1. HfSi2 (space group Cmcm), free-standing 1.82 nm thick (001) film, 10 atomic layers: DFT (r2SCAN) g(E_F), electronic density of states per atom at the Fermi level 0.253 states/(eV atom)
2. TiSi2 (space group Fddd), random distribution of Ta on the Ti sublattice, 36% of Ti sites, equivalent to 11.9 per 100 total lattice sites: r2SCAN on PBEsol geometries g(E_F), electronic density of states per atom at the Fermi level 0.17 states/(eV atom)
3. Pt2Si (space group I4/mmm), free-standing [100] nanowire (d = 1.09 nm), 24-atom Pt16Si8 repeat unit: PBEsol + non-self-consistent spin-orbit coupling on rescaled r2SCAN geometries g(E_F), electronic density of states per atom at the Fermi level 0.518 states/(eV atom)
4. a-Ni54Al36N10, quenched from the melt, started from a ferromagnetic spin configuration: LDA on PBEsol geometries (remark: a learned potential made the glass) electronic DOS N(ε_F) per atom 0.54 states/(eV atom)
5. Ru (space group P63/mmc), randomly placed Mo atoms on Ru sites, 6.2 per 100 lattice sites: LDA on PBEsol geometries g(E_F), electronic density of states per atom at the Fermi level 0.77 states/(eV atom)
6. ScAl3 (space group Pm-3m), random distribution of Nb on the Sc sublattice, 12% of Sc sites, equivalent to 2.9 per 100 total lattice sites: r2SCAN on PBEsol geometries g(E_F), electronic density of states per atom at the Fermi level 0.29 states/(eV atom)
7. TaN (space group Fm-3m), free-standing [111] nanowire (d = 0.42 nm), 10-atom Ta5N5 repeat unit: RPBE on rescaled r2SCAN geometries smeared DOS at E_F (Fermi level inside the gap) 0.0002 states/(eV atom)
8. CoSi2 (space group Fm-3m), random distribution of Sn on the Si sublattice, 4% of Si sites, equivalent to 2.9 per 100 total lattice sites: r2SCAN on PBEsol geometries g(E_F), electronic density of states per atom at the Fermi level 0.31 states/(eV atom)
9. CuAl2 (space group I4/mcm), randomly placed Mg atoms on Al sites, 2.9 per 100 lattice sites, or 4% of the Al sites: r2SCAN on PBEsol geometries g(E_F), electronic density of states per atom at the Fermi level 0.32 states/(eV atom)
10. WC (space group P-6m2), freestanding 1.28-nm-thick (0001)-oriented thin film, 9 atomic planes, W termination on each side, ordered H adsorption on the top surface at 6.8 atoms nm⁻²: RPBE on rescaled r2SCAN geometries N(E_F) per atom of the conductor 0.286 states/(eV atom)
11. HfN (space group Fm-3m), free-standing 1.17 nm thick (111) film, 9 atomic layers, both faces Hf-terminated: DFT (r2SCAN) (remark: magnetic here, unlike the bulk, perhaps spuriously; functionals differ widely on its moments) g(E_F), electronic density of states per atom at the Fermi level 0.428 states/(eV atom)
12. AlNi (space group Pm-3m), random distribution of Cl on the Ni sublattice, 6% of Ni sites, equivalent to 2.8 per 100 total lattice sites: DFT-PBEsol g(E_F), electronic density of states per atom at the Fermi level 0.37 states/(eV atom)